At the r²SCAN+rVV10 with HSE06 band edges level, rutile cobalt(II) fluoride (100) on top of cubic gallium arsenide (110) shows a ΔE_v (CoF2 relative to GaAs) of -2.74 eV and a ΔE_c (CoF2 relative to GaAs) of 0.920 eV. According to r²SCAN+rVV10 with HSE06 band edges, cubic HfPdSn (100) on top of zircon-type zirconium silicate (100) has a ΔE_v (HfPdSn relative to ZrSiO4) of 4.65 eV and a ΔE_c (HfPdSn relative to ZrSiO4) of -1.26 eV. At the r²SCAN+rVV10 with HSE06 band edges level, a monoclinic Ta2Se3 (10-1) contact to monoclinic zinc pyrovanadate (110) (remark: this method failed a lab check: a barrier's change between two metals on one substrate) shows an n-SBH of 0.326 eV and a p-SBH of 3.13 eV. According to r2SCAN, AlCdF6Na (Pnma) has a minimal coincident interface area (MCIA) with Ge(001) at 2% tolerance of 225 Å² and a lattice mismatch strain with Ge(001) at the best simple match of 10.1 %. According to r²SCAN+rVV10, P63/mmc Mg(10-11) on Pmmn TaNi3(010), fit 4 has a work of separation W_sep of 3.52 J/m², a shortest interfacial contact distance of 2.46 angstrom and a contact potential of -0.931 eV. At the r2SCAN level, Zr3GeN (Cmcm) shows a cell volume per atom of 16.9 Å^3/atom. At the r²SCAN+rVV10 with HSE06 band edges level, single-layer MoSSe (S side down) supported on graphite (remark: this method failed a lab check: a barrier's change between two contacts, against spectra) shows an n-SBH of 0.198 eV and a p-SBH of 1.75 eV. At the HSE06 + spin-orbit coupling level, the junction between In0.5Ga0.5P and In0.0625Al0.875Ga0.0625P on a (001) GaAs substrate shows a ΔE_c (In0.0625Al0.875Ga0.0625P relative to In0.5Ga0.5P) of -0.379 eV, a ΔE_v (In0.5Ga0.5P relative to In0.0625Al0.875Ga0.0625P) of 0.346 eV, a calculated band gap of In0.5Ga0.5P of 1.94 eV and a calculated band gap of In0.0625Al0.875Ga0.0625P of 1.91 eV. According to HSE06 + spin-orbit coupling, the junction between Ge0.9375Sn0.0625 and Si0.46875Ge0.53125 on a (001) Ge substrate has a ΔE_c (Si0.46875Ge0.53125 relative to Ge0.9375Sn0.0625) of -0.265 eV, a ΔE_v (Ge0.9375Sn0.0625 relative to Si0.46875Ge0.53125) of 0.400 eV, a calculated band gap of Ge0.9375Sn0.0625 of 0.546 eV and a calculated band gap of Si0.46875Ge0.53125 of 0.681 eV. At the r²SCAN+rVV10 level, fcc nickel (111) on a bcc potassium (111) substrate shows a work of separation W_sep of 1.19 J/m², a shortest interfacial contact distance of 2.99 angstrom and a contact potential of 2.63 eV. According to r²SCAN+rVV10, single-layer tin disulfide supported on tantalum disulfide has a W_ad (unrelaxed) of 0.242 J/m², an interface distance d of 3.31 angstrom, a contact work function of 6.13 eV and a vacuum level (VL) shift due to the added sheet of -0.0962 eV. At the r²SCAN+rVV10 level, monoclinic Hf2Te (001) on a cubic tantalum nitride (100) substrate shows a work of separation W_sep of 1.39 J/m², a shortest interfacial contact distance of 2.21 angstrom and a contact potential of 0.375 eV. According to r²SCAN+rVV10 with HSE06 band edges, P42/mnm TiO2(110) on P42/nmc ZrO2(100) has a ΔE_v (TiO2 relative to ZrO2) of 0.637 eV and a ΔE_c (TiO2 relative to ZrO2) of -1.68 eV. According to r²SCAN+rVV10 with HSE06 band edges, an orthorhombic YGe3 (010) contact to Ruddlesden-Popper Ca3Ti2O7 (100) (remark: this method failed a lab check: a barrier's change between two metals on one substrate) has an n-SBH of 0.181 eV and a p-SBH of 3.85 eV. At the r²SCAN+rVV10 with HSE06 band edges level, cubic strontium sulfide (100) on top of trirutile magnesium tantalate (100) shows a ΔE_v (SrS relative to MgTa2O6) of 2.56 eV and a ΔE_c (SrS relative to MgTa2O6) of 1.53 eV. According to r²SCAN+rVV10, rhombohedral calcium hexafluoroplatinate (01-12) on a palmierite-type strontium orthovanadate (01-12) substrate, lattice match 2 has a work of separation W_sep of 0.829 J/m², a shortest interfacial contact distance of 2.21 angstrom and an interface dipole Δ of 0.710 eV.